DFT results

Mg3ZrCu4 (R-3m), Sc_Zr center, 1 of 4 replaced
functional: DFT (PBEsol)
substitutional energy: -0.24 eV

Ag3Cu4 (R3), Fe_Cu center (site 1 of 2), 1 of 16 replaced
functional: DFT (PBEsol)
substitutional energy: 0.84 eV

InAl5As3Sb3 (P3m1), Si_Sb center (site 3 of 3), 1 of 9 replaced
functional: DFT (PBEsol)
remark: doubtful
substitutional energy: 0.65 eV

Ti2Pt9Pd (P4/mmm), Cu_Pt center (site 3 of 4), 1 of 18 replaced
functional: DFT-LDA
remark: doubtful: it includes the strain energy of another functional's geometry
substitutional energy: 0.50 eV

MoSi2-type Ti2Pd (I4/mmm), Ag substituting for Pd, 1 in 9
functional: DFT (PBEsol)
substitutional energy: 1.44 eV

ordered Mg0.25Cd0.75S (P-4m2), Cl_S center (next to 2 Cd and 2 Mg), 1 of 16 replaced
functional: HSE06 hybrid DFT
remark: doubtful: it includes the strain energy of another functional's geometry
substitutional energy: 1.00 eV

WAs2 (C2/m), Cl_As center (8-fold site), 1 of 24 replaced
functional: DFT (PBEsol)
substitutional energy: 1.36 eV

ZnCN2 (C2), Ca_Zn center, 1 of 8 replaced
functional: PET-OMat-S+D3(BJ) (machine-learned potential)
substitutional energy: -2.80 eV